Calculated properties

We ran HSE06-D3(BJ)//r2SCAN+rVV10 on the etch step (*O)3Si(OH) + HF(g) + HF(g) → (*O)3SiF + HF(g) + H2O(g) (HF replacing OH, with a second HF as the proton's relay) on SiO₂ (amorphous, free surface OH: 1.4 nm⁻²) (at the silicon atom originally bound to oxygen at 1.62, 1.64, 1.64 and 1.66 Å, with the 1.62 Å bond being cleaved, 1.45 nm² slab model) (remark: not checked against measurements; one patch of a glass that a learned potential made; one site of one small amorphous model; the surface is metastable, as it has a lower form) and found that its co-adsorption energy of the two reactant molecules (negative if bound) is -1.22 eV.